DFT results

Calculations on the neutral V_N defect (next to 4 Sc and 2 Zr) in ZrSc3N4 (Cmmm, #65) (32-atom host supercell, chemical potentials taken from the elemental phases) with HSE06 (remark: doubtful: it includes the strain energy of another functional's geometry) yield a formation energy of 4.26 eV. With r²SCAN+rVV10, we obtain for PbLu2Cl2 (R-3m, #166) a volume of 27.1 Å³ per atom.